With DFT (PBE), we obtain for CsAsF6 (space group R-3) a calculated smallest direct gap of 5.782 eV.
Calculations on ZrTiSeS3 (space group Amm2) with DFT (PBEsol) yield a formation energy of -1.27 eV/atom.